Computed values

At the r2SCAN on HSE06 geometries level, the (F_i–F_i) defect complex in low quartz (silica) (charge -1, spin 1/2, about C1 symmetry, nucleus: F with 1 Si at 1.66 Å, part of the defect, 3.49 Å from the atom with the most spin) (remark: this charge is never the stable one; HSE06, which gave the structure, may spread the hole too far; in a test radical the isotropic part was over 25% off the all-electron value) shows a ¹⁹F isotropic hyperfine interaction A_iso of 9.38 MHz and an anisotropic ¹⁹F hyperfine constant b (A∥ = a + 2b) of 34.8 MHz.
According to RPBE on r2SCAN geometries, Na migration by the vacancy mechanism in ZrN (Fm-3m) (on Zr's site, paired with a vacancy of Zr) (remark: not checked against measurements) has an Eb(solute–vacancy), with Eb > 0 for attraction of 0.01 eV.
At the r2SCAN with HSE06 band edges level, interstitial Li in InAl7N8 (Cm) (an ordered alloy) (remark: a lower state may be missing) shows a maximum stable charge state, q_max of 1 e and a lowest stable charge state q of 0.00 e.
According to PBE0-D3(BJ)//ωB97X-D3(BJ), the reactant complex of the gas-phase reaction Hf(CH3O)(MeCp)2(CH3) + Si(OH)(NH2)3 → Hf(OSi(NH2)3)(CH3O)(MeCp)(CH3) + MeCpH (singlet; second reactant: a molecular model of a silanol on nitride; surface modeled: silicon nitride; MeCpH: 1-methylcyclopentadiene) (remark: not checked against measurements) has a ΔH_298 with respect to the isolated reactants of -36.8 kJ/mol.
At the rev-vdW-DF2 level, a 3-atom Sn cluster on graphene (unreacted with the surface) (remark: the same calculation in r2SCAN+rVV10 missed its lab check; the heaped form may be barely stable, or a saddle) shows an energy of the heaped or upright form less the flat-lying form of 0.10 eV.
At the HSE06 (partly with r2SCAN force constants) + T-matrix and Boltzmann transport level, the Fe_Ga defect in rhombohedral indium gallium zinc oxide (R3m) (ordered structure, neutral defect, 5 unpaired electrons, defect concentration 1 × 10²⁰ cm⁻³, directionally averaged) (remark: the same calculation in r2SCAN missed its lab check; leaves out scattering by the defect's spin or reorientation; the real, disordered material conducts heat much less well) shows a lattice thermal conductivity κL at 200 K of 44.4 W m⁻¹ K⁻¹, a lattice thermal conductivity κL at 400 K of 17.7 W m⁻¹ K⁻¹ and a lattice thermal conductivity κL at 600 K of 11.0 W m⁻¹ K⁻¹.
According to B2GP-PLYP-D3(BJ)//ωB97X-D3(BJ), electron-impact cracking of GeF4(NH3) gas to GeF3(NH3)⁺ + F + 2e⁻ (remark: not checked against measurements) has an Eth (thermochemical, 0 K) of 12.25 eV.
At the r2SCAN+rVV10//rev-vdW-DF2 level, the reaction AlH(Me-amd)* → AlH* + Me-amd* on Al-terminated θ-CuAl2(001) (Me-amd: N,N'-dimethylacetamidinate) (remark: this method puts whole depositions too far uphill) shows a ΔrE for separately adsorbed species of 0.00 eV.
According to ωB97M-V/SMD//B3LYP-D4, the second intermediate in the aqueous cleavage of the Al-O bond of [Al(OH)3-OSi(OH)3]⁻ (a cluster model of a silicate of Al) by H3PO4 (3 further explicit waters, etchant at 1 mol/L, a path on which the metal first binds the new group; at this point: with the bond whole and a new group other than water on the metal) has an Al-O WBO (bond to leaving group) of 0.31, an IAO net charge q(Al) of the central atom of 1.47 e and a leaving O atom charge (IAO) of -0.87 e.
According to RPBE on rescaled r2SCAN geometries, a suspended 1.51 nm diameter [100]-oriented nanowire of cubic aluminum (Fm-3m) (45 atoms/cell) (remark: this method missed its lab check on elements' work functions) has an electron work function of 4.10 eV.
At the r2SCAN ΔSCF level, an O atom (neighbours In at 2.15 Å (which has 5 O), In at 2.25 Å (6 O), In at 2.27 Å (6 O), In at 2.52 Å (6 O); 2.76 Å from the defect) at interstitial H (charge -1; as H on metal; nearest metals Zn at 1.7 Å, In at 1.9 Å, In at 3.0 Å, In at 3.3 Å and Ga at 3.4 Å) in amorphous In-Ga-Zn oxide (In:Ga:Zn = 3:1:1) (remark: not checked against measurements; a learned potential made the glass; usually not the lowest form at this charge; without the cell's charged background, about 0.2 eV higher per unit of positive charge) shows a XPS chemical shift ΔEb of the O 1s level relative to its mean in the defect-free film of -0.90 eV.
According to r2SCAN+rVV10, (001)-oriented polar orthorhombic Hf0.5Zr0.5O2 (space group Pca2_1) between short-circuited (110)-oriented molybdenum electrodes (8 cation planes thick, ordered alloy, bcc Mo strained to fit the film, abrupt single-domain model, polarization counted from cubic fluorite, polarized from bottom to top, with one O vacancy between cation planes 6 and 7 from the bottom, on a site that is threefold in the bulk, one per 79 Å², neutral cell, planes counted from the interface that the polarization points away from) (remark: not checked against measurements) has a layer-resolved out-of-plane cation–anion polar shift (cation layer 2) of 0.27 Å, a layer-resolved out-of-plane cation–anion polar shift (cation layer 3) of 0.28 Å, a layer-resolved out-of-plane cation–anion polar shift (cation layer 4) of 0.28 Å, a layer-resolved out-of-plane cation–anion polar shift (cation layer 5) of 0.29 Å, a layer-resolved out-of-plane cation–anion polar shift (cation layer 6) of 0.28 Å and a layer-resolved out-of-plane cation–anion polar shift (cation layer 7) of 0.29 Å.